| Formula | System | Theory | Remark | Result |
|---|---|---|---|---|
| oxygen vacancy near the a-SiO$_{2}$/a-InGaZnO$_{4}$ interface (model 2) | 3.4 Å from interface 2 in a-InGaZnO$_{4}$, coordinated by 1 Ga, 1 In and 1 Zn | HSE | one site in one model; a metastable level; the glass itself may hold the carrier; includes a wider rearrangement of the stack; a lower structure may be missing; this method missed its lab check | (+2/+1) charge transition level above the a-InGaZnO$_{4}$ VBM 2.45 eV; trap level (+2/+1) below E$_{C}$ of a-InGaZnO$_{4}$ 0.17 eV; (+2/+1) charge transition level above the a-SiO$_{2}$ VBM 3.19 eV; trap level (+2/+1) below E$_{C}$ of a-SiO$_{2}$ 4.28 eV |
| N-decorated O vacancy near the interface of amorphous Al$_{2}$O$_{3}$ on amorphous InGaZnO$_{4}$ | depth in a-InGaZnO$_{4}$ = 2.5 Å, relative to interface 2 | r²SCAN | one site in one model; the glass itself may hold the carrier; includes a wider rearrangement of the stack; the same calculation in HSE06 missed its lab check | (+2/-1) charge transition level above the a-InGaZnO$_{4}$ VBM 1.09 eV |